DFT results

DFT-PBE gives tetragonal Ni6 S2 Si1 (I4mm, No. 107) (remark: doubtful: it includes the strain energy of another functional's geometry) a formation energy from the elements of -0.35 eV atom⁻¹.

vdW-DF-cx predicts that orthorhombic As1 Nb2 P1 (Imm2, No. 44) (remark: doubtful: it includes the strain energy of another functional's geometry) has a formation energy from the elements of -0.87 eV atom⁻¹.